Computed values

When the reaction Hf(OtBu)4 → Hf(OtBu)3* + OtBu* (Hf(OtBu)4 = tetrakis(tert-butoxo)hafnium) on bare Mo(110) slab (A = 1.54 nm² per cell) is calculated with r2SCAN+rVV10, the net Bader charge of the reacting Mo atom at the TS is 0.37 e, the net Bader charge of the reacting Hf atom at the TS is 2.08 e and the net Bader charge of the reacting O atom at the TS is -1.17 e.

When the reaction MoF6 → MoF5* + F* at a full inhibitor layer of 3-hexyne (bound by hexyne → C6H9* + ½ H2; 3.4 per nm²), less one molecule per cell, on bare W(110) slab (A = 1.48 nm² per cell) is calculated with r2SCAN+rVV10 (remark: an unconfirmed saddle), the net Bader charge of the reacting Mo atom at the TS is 2.48 e and the net Bader charge of the reacting F atom at the TS is -0.74 e.

When the reaction O-MoCl4* + BH3 → O-MoHCl3* + BH2Cl (ligand swap with a co-reactant; following O-H* + MoCl5 → O-MoCl4* + HCl; the grafted Mo is bonded to one O of the surface) on α-cristobalite SiO2(101) surface with a single-silanol density of 4.9 nm⁻² (A = 1.63 nm² per surface cell) is calculated with r2SCAN+rVV10, the net Bader charge of the reacting Mo atom at the saddle point is 2.09 e, the net Bader charge of the reacting Cl atom at the saddle point is -0.68 e, the net Bader charge of the reacting B atom at the saddle point is 1.98 e and the net Bader charge of the reacting H atom at the saddle point is -0.23 e.

When the reaction MoO2Cl2 → MoO2Cl* + Cl* at a full inhibitor layer of acetylacetone (enol) (bound by Hacac → C5H7O2* + ½ H2; 2.4 per nm²) on bare Pt(111) slab (A = 1.67 nm² per cell) is calculated with r2SCAN+rVV10 (remark: an unconfirmed saddle; the inhibitors move aside, over an unknown barrier), the net Bader charge of the reacting Mo atom at the TS is 2.19 e and the net Bader charge of the reacting Cl atom at the TS is -0.47 e.

When the reaction MoF6 → MoF5* + F* (dissociative adsorption) on bare TiN(100) surface (A = 1.16 nm² per surface cell) is calculated with r2SCAN+rVV10 (remark: a structure isn't fully relaxed; its electronic state is in doubt), the net Bader charge of the reacting Mo atom at the saddle point is 2.20 e and the net Bader charge of the reacting F atom at the saddle point is -0.71 e.

We ran r2SCAN+rVV10 on the reaction MoO2Cl2 → MoOCl2* + O* at a full inhibitor layer of acetic acid (bound by AcOH → C2H3O2* + ½ H2; 7.6 per nm²), less one molecule per cell, on bare Ru(0001) slab (A = 1.57 nm² per cell) (remark: an unconfirmed saddle) and found that its net Bader charge of the reacting Mo atom at the TS is 2.25 e and its net Bader charge of the reacting O atom at the TS is -0.96 e.

We ran r2SCAN+rVV10 on the etch step HBr(g) → Br (on 1 Mo) + H (on 2 Mo) (HBr splitting its H-Br bond, starting over Mo and S) on monolayer MoS2, with one top S in 16 missing (surface area of 1.40 nm² per cell) and found that its Bader charge of the reacting Mo at the TS is 1.26 e, its Bader charge of the reacting S at the TS is -0.65 e, its Bader charge of the reacting Br at the TS is -0.44 e and its Bader charge of the reacting H at the TS is -0.23 e.

We ran r2SCAN+rVV10 on the reaction MoOF5* + H2 → MoHOF4* + HF on amorphous Al2O3 with 7.2 OH per nm², carrying the product of MoF6 → MoF5* + F* (with one of the surface's O pulled off it and onto the Mo in the product's settled form, so that the unit has no bond to the surface) (A = 1.11 nm² per cell) (remark: one patch of a glass that a learned potential made; the precursor's own reaction is doubtful; the slab has a lower form) and found that its net Bader charge of the reacting Mo atom at the TS is 2.90 e and its net Bader charge of the reacting F atom at the TS is -0.67 e.